When ordered Mg₀.₂Cd₀.₈O (I4/m) is calculated with r2SCAN+SOC, the valence spin splitting is 0.00 meV, the valence spin splitting coefficient α is 0.00 eV Å, the conduction spin splitting is 0.00 meV and the conduction spin splitting coefficient α is 0.00 eV Å.